DFT results

| formula | symmetry | functional | result | measured |
|---|---|---|---|---|
| 8H-ZnS | P63mc | HSE06@PBE | theoretical E_gap 3.17 eV | band gap 3.83 eV (8H) |
| SiCO4 | Cmmm | PBE+D3(BJ) | directional harmonic mean hole mass ⟨1/mh*⟩⁻¹ 1.482 m₀ | - |